First-principles data

When a Cl atom (bonded to Ge, and to Si of the surface) of intact adsorbed GeCl4 on bare NiSi(010), in the setting Pnma, whose b is the shortest axis (coverage 0.89 per nm²) is calculated with r2SCAN ΔSCF on r2SCAN+rVV10 geometries (remark: not checked against measurements; the thin slab distorts; the surface is metastable, as it has a lower form; partly dissociated, with a bond stretched by over 18%; at best metastable, as a reacted form is lower), the core-level Cl 2p3/2 binding-energy shift (relative to Cl bonded to Ge in gaseous GeCl4, after adding the adsorbate-free surface's work function) is -2.67 eV, the initial-state part of the Cl 2p3/2 shift (relative to Cl bonded to Ge in gaseous GeCl4, after adding the adsorbate-free surface's work function) is 0.21 eV and the final-state (screening) part of the Cl 2p3/2 shift (relative to Cl bonded to Ge in gaseous GeCl4, after adding the adsorbate-free surface's work function) is -2.88 eV.
We ran DFT (r2SCAN) on an Al_Si center in TiSi₂ in Cmcm (lowest-energy inequivalent site, rich limits bounded by the elemental phases or spontaneous vacancy formation, competing compounds not considered) (remark: not checked against measurements) and found that its solution energy (Ti-rich, Al from bulk Al) is -0.83 eV and its solution energy (Si-rich, Al from bulk Al) is -0.12 eV.
We ran ωB97M-V//r2SCAN+rVV10 on ZrCl₄ on fluorinated MgO(111) carrying 13.1 bridge-bonded F per nm² (molecularly adsorbed at 1.09 per nm²) (remark: not checked against measurements) and found that its adsorption energy (negative if bound) is -0.40 eV.
When an unsupported (110) nanosheet comprising 4 cationic layers of orthorhombic Pbcn-Hf₀.₅Zr₀.₅O₂ (indexing cell: 5.0 × 5.7 × 5.2 Å, cation order: alternating Hf/Zr planes, H₂O coverage: 3 per 39 Å² cell on each face) is calculated with r2SCAN+rVV10 (remark: the same calculation in HSE06 missed its lab check; it may have no barrier to the lower form; some molecules are loosely bound and turn easily; sensitive to the arrangement of H; only metastable; the k-mesh can miss a band edge), the ionisation energy (from the bulk band edge, face with the higher vacuum level) is 7.44 eV and the ionisation energy (from the bulk band edge, face with the lower vacuum level) is 6.88 eV.
When a Ga_As center in ZB GaAs (total magnetization (μB): 1 for q = -1, 0 for q = -2) is calculated with hybrid DFT (HSE06) (remark: from an extrapolated curve; such barriers missed their lab check, and real ones can be far lower), the classical capture barrier from the configuration-coordinate curves (hole capture at charge -2) is 0.59 eV.
When a Ga atom (bonded to 5 O; 3.59 Å from the defect) at an O vacancy (charge 0; the missing O was bonded to 3 Ga; nearest metals Ga at 1.6 Å, Ga at 1.7 Å, Ga at 2.1 Å, Zn at 2.8 Å and Ga at 3.0 Å) in a-Ga-Zn-O (cation ratio Ga:Zn = 5:1) is calculated with DFT (r2SCAN) (remark: such values missed their lab check; a learned potential made the glass), the quadrupole coupling C_Q of ⁷¹Ga is 22.0 MHz and the field-gradient asymmetry η is 0.41.
When the reaction SnH2* → SnH* + H* (decomposition of an adsorbed fragment; the group's H moves to a surface Ge atom that is bonded to its site) bridging neighbouring atoms of two dimers in one row (Si and Si) on otherwise clean Si₀.₅Ge₀.₅(001)-(2×1) coherently strained to Si (−2.0% strain) (lateral cell area of 2.36 nm²) is calculated with HSE06-D3(BJ)//r2SCAN+rVV10 (remark: not checked against measurements; one random arrangement of the alloy), the reaction energy (to the product, at the best site found) is -0.51 eV.
When amorphous-phase Ru₄₅Si₃₀O₂₅ (melt-and-quench method) is calculated with DFT-PBEsol (remark: its elements have begun to separate, so it may depend on the cell's size; a learned potential made the glass), the density is 7.10 g/cm³.